Relaxed structures from a DFT study of MeOH adsorbed on bare InAs(110)

They can include metastable forms and reference structures, such as a clean host or a free molecule. Learned potentials proposed many of the starting structures, and made any amorphous part.

A slab (As30CH4In30O), relaxed in r2SCAN+rVV10 with the first 24 atoms held:
66
Lattice="12.9027 0 0 0 12.1648 0 0 0 26" pbc="T T F"
As 2.15 1.718 5.001
As 6.451 1.719 5
As 10.752 1.718 5.001
As 2.151 7.801 5
As 6.451 7.801 5
As 10.752 7.801 5
In 0 0.429 5.724
In 4.301 0.43 5.723
In 8.601 0.43 5.723
In 0 6.512 5.723
In 4.301 6.512 5.723
In 8.602 6.512 5.723
In 2.15 3.001 7.326
In 6.451 3 7.326
In 10.753 3.001 7.326
In 2.151 9.083 7.326
In 6.451 9.083 7.326
In 10.752 9.083 7.326
As 0 4.536 7.421
As 4.301 4.535 7.42
As 8.602 4.535 7.42
As 0 10.617 7.421
As 4.301 10.618 7.421
As 8.602 10.618 7.421
In 4.295 0.018 9.548
As 6.456 7.608 9.545
In 8.602 0.002 9.564
In 12.9 0.002 9.565
As 2.143 1.559 9.57
As 6.454 1.556 9.566
As 10.749 1.559 9.571
In 0.006 6.067 9.572
In 4.295 6.069 9.566
In 8.615 6.071 9.566
As 2.15 7.624 9.561
As 10.761 7.626 9.563
As 0.018 4.523 11.719
As 4.301 4.52 11.711
As 8.59 4.55 11.726
In 6.437 9.097 11.738
As 0.004 10.622 11.709
As 4.298 10.626 11.654
As 8.598 10.621 11.708
In 2.166 2.963 11.844
In 6.452 2.985 11.819
In 10.752 3.017 11.81
In 2.157 9.093 11.784
In 10.753 9.096 11.786
In 0.027 0.426 13.421
In 8.614 0.44 13.404
In 4.263 6.507 13.383
In 8.602 6.546 13.403
In 12.89 6.515 13.394
In 4.341 0.271 13.538
As 6.463 1.71 14.128
As 10.77 1.714 14.125
As 2.135 7.814 14.12
As 6.411 7.821 14.081
As 10.751 7.826 14.126
As 2.194 1.668 14.153
H 5.05 9.976 14.805
O 4.578 10.758 15.148
H 6.126 11.325 16.439
C 5.07 11.051 16.468
H 4.487 11.891 16.839
H 4.921 10.186 17.114

A slab (As30CH4In30O), relaxed in r2SCAN+rVV10 with the first 24 atoms held:
66
Lattice="12.9027 0 0 0 12.1648 0 0 0 26" pbc="T T F"
As 2.15 1.718 5.001
As 6.451 1.719 5
As 10.752 1.718 5.001
As 2.151 7.801 5
As 6.451 7.801 5
As 10.752 7.801 5
In 0 0.429 5.724
In 4.301 0.43 5.723
In 8.601 0.43 5.723
In 0 6.512 5.723
In 4.301 6.512 5.723
In 8.602 6.512 5.723
In 2.15 3.001 7.326
In 6.451 3 7.326
In 10.753 3.001 7.326
In 2.151 9.083 7.326
In 6.451 9.083 7.326
In 10.752 9.083 7.326
As 0 4.536 7.421
As 4.301 4.535 7.42
As 8.602 4.535 7.42
As 0 10.617 7.421
As 4.301 10.618 7.421
As 8.602 10.618 7.421
As 2.148 7.612 9.549
In 0.002 -0.001 9.565
In 4.305 0.015 9.552
In 8.607 0.002 9.565
As 2.148 1.555 9.562
As 6.459 1.555 9.569
As 10.758 1.557 9.57
In 4.307 6.07 9.564
In 8.597 6.067 9.57
In 12.892 6.076 9.566
As 6.453 7.624 9.559
As 10.744 7.627 9.563
As 4.303 4.512 11.701
As 8.585 4.518 11.715
As 0.012 4.554 11.723
In 2.17 9.097 11.748
As 0.008 10.622 11.712
As 4.303 10.633 11.667
As 8.601 10.62 11.709
In 2.146 2.985 11.814
In 6.438 2.957 11.843
In 10.758 3.015 11.809
In 6.443 9.097 11.777
In 10.757 9.097 11.786
In -0.001 0.44 13.411
In 8.587 0.426 13.418
In 0.009 6.544 13.408
In 4.331 6.494 13.374
In 8.629 6.509 13.388
In 4.258 0.28 13.554
As 2.142 1.724 14.124
As 10.742 1.716 14.125
As 2.199 7.819 14.089
As 6.469 7.794 14.099
As 10.76 7.825 14.127
As 6.419 1.665 14.156
H 3.597 10.01 14.961
O 3.975 10.861 15.244
H 5.732 10.046 16.034
C 4.884 10.659 16.343
H 5.227 11.646 16.645
H 4.356 10.185 17.17

A slab (As30CH4In30O), relaxed in r2SCAN+rVV10 with the first 24 atoms held:
66
Lattice="12.9027 0 0 0 12.1648 0 0 0 26" pbc="T T F"
As 2.15 1.718 5.001
As 6.451 1.719 5
As 10.752 1.718 5.001
As 2.151 7.801 5
As 6.451 7.801 5
As 10.752 7.801 5
In 0 0.429 5.724
In 4.301 0.43 5.723
In 8.601 0.43 5.723
In 0 6.512 5.723
In 4.301 6.512 5.723
In 8.602 6.512 5.723
In 2.15 3.001 7.326
In 6.451 3 7.326
In 10.753 3.001 7.326
In 2.151 9.083 7.326
In 6.451 9.083 7.326
In 10.752 9.083 7.326
As 0 4.536 7.421
As 4.301 4.535 7.42
As 8.602 4.535 7.42
As 0 10.617 7.421
As 4.301 10.618 7.421
As 8.602 10.618 7.421
In 12.897 0.019 9.547
As 2.155 7.608 9.545
In 4.3 0.002 9.564
In 8.598 0.003 9.565
As 2.152 1.557 9.566
As 6.447 1.558 9.571
As 10.744 1.559 9.57
In 4.312 6.071 9.567
In 8.607 6.067 9.57
In 12.896 6.069 9.567
As 6.459 7.626 9.563
As 10.75 7.624 9.561
As 4.287 4.55 11.727
As 8.618 4.523 11.718
As 12.901 4.52 11.712
In 2.135 9.097 11.739
As 4.296 10.621 11.707
As 8.604 10.623 11.709
As 12.898 10.626 11.652
In 2.149 2.985 11.821
In 6.449 3.017 11.81
In 10.766 2.964 11.843
In 6.451 9.096 11.785
In 10.757 9.093 11.784
In 4.31 0.439 13.404
In 8.626 0.426 13.421
In 4.299 6.547 13.404
In 8.587 6.514 13.393
In 12.862 6.508 13.384
In 0.035 0.27 13.535
As 2.158 1.707 14.13
As 6.466 1.714 14.125
As 2.108 7.822 14.082
As 6.449 7.826 14.125
As 10.733 7.814 14.12
As 10.792 1.669 14.152
H 0.745 9.979 14.812
O 0.253 10.754 15.143
C 0.694 11.049 16.48
H 1.745 11.343 16.488
H 0.083 11.876 16.834
H 0.539 10.178 17.116

A slab (As30CH4In30O), relaxed in r2SCAN+rVV10 with the first 24 atoms held:
66
Lattice="12.9027 0 0 0 12.1648 0 0 0 26" pbc="T T F"
As 2.15 1.718 5.001
As 6.451 1.719 5
As 10.752 1.718 5.001
As 2.151 7.801 5
As 6.451 7.801 5
As 10.752 7.801 5
In 0 0.429 5.724
In 4.301 0.43 5.723
In 8.601 0.43 5.723
In 0 6.512 5.723
In 4.301 6.512 5.723
In 8.602 6.512 5.723
In 2.15 3.001 7.326
In 6.451 3 7.326
In 10.753 3.001 7.326
In 2.151 9.083 7.326
In 6.451 9.083 7.326
In 10.752 9.083 7.326
As 0 4.536 7.421
As 4.301 4.535 7.42
As 8.602 4.535 7.42
As 0 10.617 7.421
As 4.301 10.618 7.421
As 8.602 10.618 7.421
As 6.449 1.53 9.55
As 2.143 1.545 9.563
As 10.754 1.542 9.559
In 0.005 6.085 9.566
In 4.303 6.081 9.565
In 8.606 6.096 9.552
As 2.156 7.639 9.57
As 6.449 7.637 9.562
As 10.759 7.637 9.569
In 12.898 12.15 9.571
In 4.29 12.158 9.566
In 8.608 12.153 9.565
In 6.47 3.015 11.749
As -0.001 4.538 11.709
As 4.308 4.539 11.712
As 8.604 4.551 11.668
As 4.313 10.636 11.723
As 8.604 10.595 11.701
As 12.886 10.601 11.715
In 2.155 3.014 11.786
In 10.743 3.015 11.777
In 10.739 9.04 11.842
In 2.155 9.098 11.809
In 6.447 9.068 11.813
In 0.027 0.426 13.389
In 8.631 0.412 13.374
In 4.31 0.461 13.408
In 4.3 6.523 13.411
In 12.888 6.509 13.417
In 8.559 6.364 13.553
As 2.158 1.743 14.127
As 6.5 1.737 14.09
As 10.769 1.711 14.1
As 2.14 7.798 14.125
As 6.443 7.806 14.124
As 10.72 7.748 14.156
H 7.906 3.931 14.965
O 8.282 4.784 15.247
H 10.049 3.976 16.023
C 9.199 4.584 16.339
H 9.54 5.573 16.64
H 8.681 4.106 17.17
